First-principles data

compound  symmetry  case  theory  remark  result
SnGeTe₄  P4̄2c, no. 112  -  PET-OMat-S (machine-learned potential)  -  bulk modulus 15 GPa
AlGa2PO7  Cm  -  r2SCAN  -  static permittivity 8.2
ZnMg₃O₄  Pm3̄m, no. 221  uniaxial [111] strain of -1.5%  MACE-MPA-0 (machine-learned potential)  -  energy relative to the unstrained cell 1.970 meV/atom; uniaxial stress, positive in tension -4.272 GPa
IrPbKH₆  P3m1, no. 156  -  r2SCAN  -  density 6.206 g/cm³; mean distance to the nearest neighbour 1.875 Å; lattice constant a 5.104 Å; lattice constant c 5.272 Å; mean distance from the K site to its 9 nearest neighbours 2.766 Å
ScMgRbCl₆  P312, no. 149  -  PET-OMAD-S (machine-learned potential)  -  elastic constant C44 6.82 GPa; Poisson's ratio (Hill average) 0.306; longitudinal speed of sound in a polycrystal 3.539 km/s; transverse speed of sound in a polycrystal 1.870 km/s; elastic Debye temperature 202.1 K
Sn₂Rh  I4/mcm, no. 140  (001)-plane biaxial strain: +2%  HSE06  -  density of states within about 0.2 eV of the Fermi level 0.288 states/eV per atom; mean in-plane stress, positive in tension 4.862 GPa
ScTe  P6̄m2, no. 187  -  PBEsol  -  phonon-limited resistivity at 300 K 39.8 μΩ cm
Ti₃GeO₈  C222, no. 21  -  LDA+U  doubtful: it includes the strain energy of another functional's geometry  energy of mixing from TiO2 and GeO2 in the I41/amd structure 9.262 meV/atom